Q: What does optB86b-vdW give for MgPd5Se (P4/mmm) (at the lattice parameters of MgPd5Te)?
A: The calculated band gap is 0.00 eV.

Q: What does HSE12+SOC give for LuTi2Ga4 (I4/mmm) (+3.6% [001] uniaxial strain, lateral dimensions fixed)?
A: The calculated band gap is 0.00 eV.

Experimentally, unstrained ZnS (sphalerite, F-43m) has a band gap of 3.6 eV.
Task: estimate the ωB97X result for zinc-blende ZnS (F-43m) ((111) in-plane biaxial strain of +1%).
Answer: calculated band gap 7.89 eV

Experimentally, ZnO (P63mc) has a band gap of 3.2 eV (wurtzite).
Q: What does hybrid DFT (HSE06) give for wurtzite ZnO?
A: The calculated band gap is 2.51 eV.

Q: What does HISS+SOC give for InGa2Te2Se (Cm) (+3% biaxial strain in the (001) plane, other dimensions held)?
A: The calculated band gap is 1.68 eV.

Q: What does DD-RSH-CAM give for BeAg2SiSe4 (I-4)?
A: The calculated band gap is 2.83 eV.

Q: What does hybrid DFT (HSE06) give for ordered PbSe0.2Te0.8 (R-3m)?
A: The calculated band gap is 1.09 eV.

Task: estimate the hybrid DFT (HSE06) result for MgCoGe (P4/nmm).
Answer: calculated band gap 0.00 eV

Q: What does HSEsol give for Al5Sb3As2 (Cm) (+2.25% biaxial strain in the (001) plane, other dimensions held)?
A: The calculated band gap is 1.66 eV.

Q: What does hybrid DFT (HSE06) give for RuPd2Al3 (P4/mmm)?
A: The calculated band gap is 0.00 eV.

Q: What does hybrid DFT (HSE06) give for ordered Ba0.875Sr0.125O (P-6m2)?
A: The calculated band gap is 3.85 eV.

Q: What does DFT (r2SCAN) give for BeAg2TiO4 (I-42m)?
A: The calculated band gap is 1.74 eV.